{"compound": "orthorhombic Au₈GaSc₂", "space_group": "Immm", "method": "r2SCAN meta-GGA", "N(E_F) [per eV per atom]": 0.27}
{"compound": "orthorhombic Al₁₁Hf₄Si", "space_group": "Pmmm", "method": "r2SCAN meta-GGA", "interband part of Im ε(ω) at a photon energy of 3 eV": 18, "interband part of Im ε(ω) at a photon energy of 5 eV": 12}
{"compound": "tetragonal Ni₂PdY₃", "space_group": "P4/mmm", "method": "r2SCAN meta-GGA", "minimum yttrium–nickel bond distance d_min [angstrom]": 2.92, "minimum yttrium–palladium bond distance d_min [angstrom]": 3.01}
{"compound": "triclinic In₂Se₃Si", "space_group": "P1̄", "method": "r2SCAN+rVV10", "44 component of the elastic stiffness tensor in Voigt notation [GPa]": 9.5, "55 component of the elastic stiffness tensor in Voigt notation [GPa]": 10.6, "66 component of the elastic stiffness tensor in Voigt notation [GPa]": 9.0, "14 component of the elastic stiffness tensor in Voigt notation [GPa]": -0.6, "15 component of the elastic stiffness tensor in Voigt notation [GPa]": -5.8, "16 component of the elastic stiffness tensor in Voigt notation [GPa]": 0.5}
{"compound": "ScNi2P2", "space_group": "I4/mmm", "method": "r2SCAN meta-GGA", "3d-projected electron count per Sc site in the occupied bands": 2.0, "normalized first moment of the occupied Sc 3d projected density of states about E_F [eV]": -2.97, "3d-projected electron count per Ni site in the occupied bands": 8.9, "normalized first moment of the occupied Ni 3d projected density of states about E_F [eV]": -2.75, "3p-projected electron count per P site in the occupied bands": 3.8, "normalized first moment of the occupied P 3p projected density of states about E_F [eV]": -5.73}
{"compound": "hexagonal B₆LiV₂", "space_group": "P6/mmm", "method": "r2SCAN meta-GGA", "mean atoms-in-molecules (AIM) charge on Li [e]": 0.86, "mean atoms-in-molecules (AIM) charge on V [e]": 1.37, "mean atoms-in-molecules (AIM) charge on B [e]": -0.60}
{"compound": "orthorhombic CoCs₂F₆Tl", "space_group": "Immm", "method": "r2SCAN+U", "mean atoms-in-molecules (AIM) charge on Cs [e]": 0.92, "mean atoms-in-molecules (AIM) charge on Tl [e]": 0.89, "mean atoms-in-molecules (AIM) charge on Co [e]": 1.97, "mean atoms-in-molecules (AIM) charge on F [e]": -0.78}
{"compound": "hexagonal Ir₂RhY₃Zn₃", "space_group": "P6̄2m", "method": "r2SCAN meta-GGA", "Re ε_r at 633 nm wavelength": -2.0, "imaginary part of the relative permittivity at 633 nm": 21}